Computed values

MgScIrNi [F-43m] by PET-OMat-S (machine-learned potential) -> atomic volume 15.5 Å^3/atom
Au2Cu3In [P-62m], (10-10) surface, 17.0 Å film by GGA-PBEsol (remark: doubtful: the cells may differ in a second way, such as a distortion that only some of them made, so their differences needn't come from the stated change) -> DOS within ~0.2 eV of EF 0.296 states/eV per atom
tetragonal BaPtGa3 [I4mm, #107], (100) slab, 6.7 Å thick layer by GGA-PBEsol -> DOS within ~0.2 eV of EF 0.656 states/eV per atom
hexagonal Cr2WMoN4 [P-6m2, #187], (11-20) slab, 7.0 Å thick layer by r2SCAN meta-GGA (remark: doubtful: the cells may be in different spin or electronic states, so their differences needn't come from the stated change) -> γ_surf 1.94 J m⁻²
orthorhombic BeCdSe2 [Pna2_1, #33], bismuth atom occupying a selenium lattice site (BiSe) (site 1 of 2), 1/16 substitution by MS-PBEl (remark: doubtful: it includes the strain energy of another functional's geometry) -> ΔE_sub 3.21 eV
tistarite (Ti2O3) by optB88-vdW (remark: doubtful: it includes the strain energy of another functional's geometry) -> heat of formation -3.29 eV per atom; vs expt.: formation enthalpy = -367 kcal/mol (298 K)
trigonal Ru11Rh3 [P3m1, #156], copper atom occupying a rhodium lattice site (CuRh) (site 2 of 3), 11.1% Cu-doped by GGA-PBEsol (remark: doubtful: the differences between the cells may be largely numerical noise or rounding) -> DOS within ~0.4 eV of EF 0.932 states/eV per atom
monoclinic MgZnSnO4 [Cm, #8], neutral tin monovacancy (VSn) (6-fold site), 28-atom supercell by optPBE-vdW -> total spin moment per cell 3.999 Bohr magnetons, maximum site-projected spin moment 0.552 Bohr magnetons
pyrite-type PdN2, tantalum atom occupying a palladium lattice site (TaPd), 1/16 substitution by MACE-MPA-0 (machine-learned potential) -> ΔE_sub -1.50 eV
monoclinic V10Mn [C2/m, #12], (100) slab, 20.6 Å thick layer by HSE06 hybrid DFT (remark: doubtful: it includes the strain energy of another functional's geometry) -> γ_surf 2.96 J m⁻²
Sc6Ru5Co [Immm], neutral Co-on-Ru antisite (site 2 of 3), 24-atom cell, from the pure elements by r2SCAN+rVV10 -> defect formation enthalpy ΔHf 0.60 eV
hexagonal BaPdIn [P-62m, #189] by GGA-PBEsol -> DOS within ~0.2 eV of EF 0.645 states/eV per atom, isotropic shear modulus μ (Hill approximation) 19.22 GPa, Hill Young's modulus EH 51.32 GPa, elastic modulus C11 67.28 GPa, elastic modulus C12 33.49 GPa, elastic modulus C13 49.92 GPa